Sc$_{3}$Ru$_{2}$Co [Cmmm] / OFR2 / mean density of states in a window of roughly ±0.4 eV centred on E$_{F}$: 0.787 states/eV per atom
LaCuHgAu [C2/m], 2 + 2 superlattice / r2SCAN+SOC / mean density of states in a window of roughly ±0.4 eV centred on E$_{F}$: 0.519 states/eV per atom
Ta$_{5}$Mn [Cmmm] / GGA-PBEsol / mean density of states in a window of roughly ±0.4 eV centred on E$_{F}$: 0.996 states/eV per atom
D022 NbPd$_{3}$ [I4/mmm] / GGA-PBEsol / mean density of states in a window of roughly ±0.4 eV centred on E$_{F}$: 0.499 states/eV per atom
NbTaAl [P6$_{3}$/mmc] / GGA-PBEsol / mean density of states in a window of roughly ±0.4 eV centred on E$_{F}$: 0.716 states/eV per atom
Ti$_{2}$Ni [I4/mmm] / WC / mean density of states in a window of roughly ±0.4 eV centred on E$_{F}$: 0.897 states/eV per atom
MnCo$_{2}$ [Fmmm] / GGA-PBEsol (remark: doubtful) / mean density of states in a window of roughly ±0.4 eV centred on E$_{F}$: 1.634 states/eV per atom
CuPdSn [I4/mmm] / optB88-vdW / mean density of states in a window of roughly ±0.4 eV centred on E$_{F}$: 0.382 states/eV per atom